Calculated properties

formula	space group	case	functional	remark	result
VTeSe4	C2/m	sheet, 1 layer	rVV10	-	average nearest-neighbor distance 2.605 Å; z<sub>max</sub> − z<sub>min</sub> of the atomic positions 3.160 Å; unit-cell edge length a 3.704 Å; lattice constant b 6.806 Å
Co1 Ni2 Pt1(100) slab	I-4m2, No. 119	film thickness 7.2 Å	HSE	-	calculated energy band gap 0.0 eV
CaNiSi3	I4mm	neutral Ca vacancy, 25-atom cell, from the pure elements	GGA-PBEsol	-	energy of formation 3.2 eV
Cd1 I1 Sb1	P2<sub>1</sub>/m, No. 11	2D form, N = 2 layers	DFT-LDA	doubtful: the gap is so narrow that the bands may be crossed or inverted	calculated energy band gap 0.1 eV
ordered ZrS<sub>1.75</sub>Se<sub>0.25</sub>	-	2D form	r²SCAN	-	CBM depth below vacuum 5.3 eV
Ni3Pb2S2	R-3m	-	HSE	-	calculated E<sub>gap</sub> (HOMO-LUMO) 0.000 eV
Al1 Ge1 Ni1	F-43m, No. 216	-	SG4	-	mean density of states in a window of roughly ±0.2 eV centred on E<sub>F</sub> 0.340 states/eV per atom; average Fermi velocity 9.004 10⁵ m/s
I6 In1 Y1	-	neutral V<sub>Y</sub> defect in a sheet, periodic cell with 32 atoms	HSE	-	calculated largest energy gap near the Fermi level 1.508 eV; calculated E<sub>gap</sub> (HOMO-LUMO) 1.508 eV; total magnetic moment per cell 3 μB; maximum spin magnetic moment on a single atom 0.382 μB
As2 Ba1 Sc2(100) slab	I4/mmm, No. 139	film thickness 6.6 Å	r²SCAN	-	E<sub>surf</sub> 1.0 J/m^2
Cd5 Mg1 S5 Se1	P3m1, No. 156	Sb<sub>Se</sub> defect, sublattice concentration 1/4	LMBJ	doubtful: the moment doesn't fit the electron count, so bands are partly filled on this k-mesh	total magnetic moment per cell 0.778 μB; maximum spin magnetic moment on a single atom 0.227 μB
B4 C1 O4(110) slab	I-4, No. 82	film thickness 16.1 Å	HSE	-	ionization potential 7.9 eV
C1 La5 S4(110) slab	I4/m, No. 87	film thickness 6.4 Å	HSE	doubtful: it includes the strain energy of another functional's geometry	E<sub>surf</sub> 0.8 J/m^2
Bi1 Cu1 Sr1	R3m, No. 160	Ni<sub>Cu</sub> defect (7-fold site), sublattice concentration 1/8	GGA-PBEsol	-	mean density of states in a window of roughly ±0.4 eV centred on E<sub>F</sub> 0.273 states/eV per atom
Mg4In5Ga	P-1	neutral In-on-Mg antisite (next to 1 Ga, 8 In and 3 Mg), 30-atom cell, from the pure elements	r²SCAN	-	energy of formation 0.3 eV
ordered AlP<sub>0.625</sub>As<sub>0.375</sub>	Cm, No. 8	-	HSE	-	calculated largest energy gap near the Fermi level 2.436 eV; calculated E<sub>gap</sub> (HOMO-LUMO) 2.436 eV
Rh3 Sb4 Sr2(001) slab	Fmmm, No. 69	film thickness 19.9 Å	HSEsol	-	WF 3.7 eV
Pd5 Sn1 Te2	-	neutral V<sub>Pd</sub> defect (10-fold site) in a sheet, pure-element reservoirs, 32-atom supercell	SOGGA	doubtful: it includes the strain energy of another functional's geometry	energy of formation 1.4 eV
Br1 F1 I1 La1	R3m, No. 160	Te<sub>I</sub> defect, sublattice concentration 1/7	r2SCAN+D3(BJ)	-	unit-cell edge length a 4.238 Å; lattice constant c 22.53 Å; average distance from the impurity site to the 6 nearest atoms 3.388 Å; change in average atomic volume -0.049 %
Cd2 S5 Te1 Zn4	P3, No. 143	-	B3LYP	-	calculated energy band gap 2.9 eV
Au3 In1 Sb2(100) slab	I4/mmm, No. 139	film thickness 7.9 Å	r²SCAN	doubtful	mean density of states in a window of roughly ±0.2 eV centred on E<sub>F</sub> 0.562 states/eV per atom
Cu2 Si2 Sr1(100) slab	I4/mmm, No. 139	film thickness 4.1 Å	r2SCAN+D3(BJ)-ATM+SOC	doubtful: it includes the strain energy of another functional's geometry	E<sub>surf</sub> 1.3 J/m^2
Co3 Ir1 Ni2	P3m1, No. 156	-	HSE	-	calculated energy band gap 0.0 eV
Ga2Al3BAs6	Cm	neutral B vacancy, 72-atom cell, from the pure elements	GGA-PBEsol	-	energy of formation 1.0 eV
Al2 Hf1 Pt4 Sc1	P-6m2, No. 187	-	r²SCAN	-	mean density of states in a window of roughly ±0.4 eV centred on E<sub>F</sub> 0.461 states/eV per atom